First-principles data

[DFT-HSE06] tetragonal SrZnF4 (space group I41/a): ε_inf = 2.14, refraction index = 1.46, refractive index anisotropy (Δn) = 0.004, below-gap reflectance = 0.035, electronic polarisability = 5.66 Å³ per formula unit [experiment: refractive index = 1.455 (at 589 nm)]
[r2SCAN+U] monoclinic NaCr3O8 (space group C2/m): maximum phonon frequency = 1057 cm^-1, highest zone-centre LO frequency = 1056 cm^-1, average phonon wavenumber = 415 cm^-1, TD derived from the average phonon frequency = 795 K, largest gap in the phonon spectrum = 308 cm^-1, zero-point vibrational energy = 77.1 meV per atom